First-principles data

Calculations on a C interstitial (C(i)) in diamond cubic Si in Fd-3m, no. 227 (charge +1, C2v symmetry, local vibrational mode: the 2nd highest of 2) with DFT-r2SCAN yield a harmonic vibrational frequency shift on substituting ¹³C for the defect's ¹²C of -27.2 cm-1.

With DFT-r2SCAN, we obtain for P on Si's site next to interstitial C in 4H-SiC in P63mc (4H polytype, charge 0, Cs symmetry, local vibrational mode: the 4th highest of 4, mostly of atoms other than the defect's C and P, in a phonon gap) (remark: its lab check passed, but had no case like this) a harmonic vibrational frequency shift on substituting ¹³C for the defect's ¹²C of -0.7 cm-1.

Calculations on the C-Cu pair (C(O)–Cu(i)) in monoclinic HfO2 (charge -1, at a 4-fold site of O, C1 symmetry, local vibrational mode: the only one) with DFT-r2SCAN (remark: its lab check passed, but had no case like this; may lie within the host's longitudinal optical band) yield a harmonic vibrational frequency shift on substituting ¹³C for the defect's ¹²C of -28.4 cm-1.